MnCr₂V [F-43m], (110) face, film 8.0 angstroms in thickness by r²SCAN (remark: doubtful: the run may have ended in a false, metastable or unconverged electronic or spin state) → average distance from each atom to its closest neighbor 2.513 Å, height difference between the highest and lowest nuclei in the film 6.793 Å, minimum interatomic distance 2.457 Å
BiAu₃Mg₂ [P4/mmm], substitutional germanium impurity at the bismuth site (Ge_Bi), 1 of 4 replaced by r²SCAN → substitution energy 0.47 eV